Co2 Ga1 W1 [P4/mmm, tetragonal] was studied in SOGGA11, where its N(E) within ~0.4 eV of EF equals 0.636 states/eV per atom. Gd at the Sc position (8-fold site) in Sc5 Si3 [P63/mcm, hexagonal] (1 in 20) was studied in AM05+U, where its N(E) within ~0.4 eV of EF equals 0.698 states/eV per atom, its spin polarisation in the vicinity of the Fermi level equals 1.11 %, its net spin magnetic moment per cell equals 7.417 μB and its highest spin moment of any atom equals 6.969 μB.